Simulation summary

Within r2SCAN+rVV10, the (100) surface of orthorhombic Mg8 Pd2 Sn3 [Cmmm] (13.0 Å film) (remark: doubtful) is found to have a density of electronic states g(E) within roughly 0.2 eV on either side of the Fermi level of 0.317 states/eV per atom. In_Sn (next to 6 S) in trigonal S2 Sn1 Te2 Zr1 [P3m1] (1 in 8) was studied in rVV10, where its substitutional energy equals -0.35 eV. Within r2SCAN+D3(BJ), tetragonal Al4 Ga1 N2 P3 [I-4m2] (remark: doubtful: the gap is so narrow that the bands may be inverted) is found to have an effective mass of electrons of 0.15 m0. P_Se (3-fold site) in monoclinic Se3 V2 [P2_1/m] (1 in 18) was studied in r2SCAN+SOC, where its density of electronic states g(E) within roughly 0.4 eV on either side of the Fermi level equals 0.689 states/eV per atom. Within r2SCAN+D3(BJ)+SOC, a neutral Se vacancy (site 2 of 4) in Mg4CdZnSe6 [P2/m] (48-atom cell, from the pure elements) (remark: doubtful: it includes the strain energy of another functional's geometry) is found to have a formation enthalpy of 2.93 eV. Within HSE, Fe_V in ilmenite-type CuVO3 [R-3] (1 in 8) (remark: doubtful: it includes the strain energy of another functional's geometry) is found to have a substitutional energy of 2.91 eV. Within HSE, tetragonal Cl6 Po1 Rb2 [I4/m] is found to have an enthalpy of formation of -1.40 eV per atom. Ru2Co5Ni3 [P3m1] was studied in OFR2 (remark: doubtful: it includes the strain energy of another functional's geometry), where its enthalpy of formation equals 0.11 eV per atom. W_i⁰ in monoclinic tungsten diphosphide (WP2) [C2/m] (36-atom cell, P-rich) was studied in PET-OMAD-S (machine-learned potential), where its formation enthalpy equals 5.26 eV. orthorhombic Ag2 Ga2 La3 Ni1 Sn1 [Amm2] was studied in GGA-PBEsol, where its volume per atom equals 22.3 Å³/atom. Within GGA-PBEsol, Ti_Si in D03 triiron silicide (1 in 8) is found to have a density of electronic states g(E) within roughly 0.4 eV on either side of the Fermi level of 0.918 states/eV per atom, a DOS spin polarization near EF of 15.28 % and a highest spin magnetic moment among all atomic sites of 2.475 μ_B. Sn substituting for Al in Cu2AlBS4 [I-4] (1 in 4) was studied in SevenNet-l3i5 (machine-learned potential), where its substitutional energy equals 2.10 eV. C_N (site 2 of 2) in hexagonal In1 N3 Zr4 [P6_3/mmc] (1 in 18) was studied in r²SCAN, where its lattice constant a equals 3.265 Å, its lattice constant c equals 25.60 Å, its mean distance between the dopant and its 6 nearest neighbours equals 2.275 Å and its atomic volume change ΔΩ/Ω0 equals 0.328 %. Within r2SCAN+SOC, Ag4Zn5 [I4/mmm] is found to have a density of electronic states g(E) within roughly 0.2 eV on either side of the Fermi level of 0.233 states/eV per atom. A neutral Ni-on-Zn antisite in Ni2ZnAl2 [P4/mbm] (30-atom cell, from the pure elements) was studied in BLYP (remark: doubtful: it includes the strain energy of another functional's geometry), where its formation enthalpy equals -0.45 eV. Within AM05, monoclinic Pt1 Si4 Ti3 [Pm] is found to have a density of electronic states g(E) within roughly 0.4 eV on either side of the Fermi level of 0.624 states/eV per atom. Cr_Rh in rhombohedral Na1 Rh1 Se2 [R-3m] (1 in 7) was studied in GW (G0W0 from r2SCAN), where its calculated widest band gap in the vicinity of the Fermi level equals 1.439 eV and its calculated highest occupied to lowest unoccupied eigenvalue gap equals 1.439 eV. A (110) film of ruthenium diboride (RuB2) (about 7 Å thick, with P for the outermost B) was studied in GGA-PBEsol, where its density of electronic states g(E) within roughly 0.2 eV on either side of the Fermi level equals 0.462 states/eV per atom. The (11-20) surface of trigonal C2 Ga2 Mo3 V1 [P3m1] (7.5 Å film) was studied in r²SCAN, where its surface formation energy equals 2.43 J/m2. Within r²SCAN, Zn_Li in hexagonal lithium niobite (LiNbO2) [P6_3/mmc] (1 in 8) is found to have a substitutional energy of 4.54 eV. Cu_Sn⁰ in hexagonal Ba1 Cu1 Sn1 [P-6m2] (24-atom cell) was studied in r²SCAN, where its density of electronic states g(E) within roughly 0.4 eV on either side of the Fermi level equals 0.571 states/eV per atom. Within PET-MAD-S 1.6 (machine-learned potential), MgIrP [P21/c] is found to have a bulk modulus K of 117 GPa. Within GGA-PBEsol, monoclinic Ba4 S12 Sn1 Te3 [Pm] is found to have a volume per atom of 26.0 Å³/atom. orthorhombic ordered Cd0.6Hg0.4Se0.2S0.8 [Imm2] was studied in r²SCAN, where its enthalpy of formation equals -0.54 eV per atom. tetragonal Ag4 Ba3 La1 [P4/mmm] was studied in HSE, where its calculated bandgap equals 0.00 eV. cubic Ag4 Bi1 Sb1 [F-43m] was studied in HSE (remark: doubtful), where its density of electronic states g(E) within roughly 0.4 eV on either side of the Fermi level equals 0.361 states/eV per atom. Within GGA-PBEsol, Bi_As (next to 1 Al, 1 Ga and 2 In) in monoclinic Al1 As3 Ga1 In1 [C2] (1 in 18) is found to have a substitutional energy of 1.14 eV. Within LAK, Pb_Ta in tetragonal Co1 Ta2 [I4/mcm] (6.25% Pb) is found to have a density of electronic states g(E) within roughly 0.4 eV on either side of the Fermi level of 0.855 states/eV per atom. Within HSE12s, Co_Zn⁰ in cubic Co4 Sc1 Zn1 [F-43m] (24-atom cell) is found to have a density of electronic states g(E) within roughly 0.4 eV on either side of the Fermi level of 0.334 states/eV per atom, a DOS spin polarization near EF of 7.45 %, a cell spin magnetic moment of 28.17 μ_B and a highest spin magnetic moment among all atomic sites of 2.086 μ_B. The (11-20) surface of CaZnAsH [R-3m] (6.1 Å film) was studied in HSE, where its calculated bandgap equals 1.64 eV. Within SevenNet-l3i5 (machine-learned potential), V_Ag⁰ in orthorhombic Ag1 K1 O2 [Pmmm] (32-atom cell, from the pure elements) is found to have a formation enthalpy of 2.79 eV. Within DFT-LDA, the (10-10) surface of hexagonal Ca2 Ga6 Y1 [P6/mmm] (6.3 Å film) is found to have an E_vac − EF of 4.08 eV.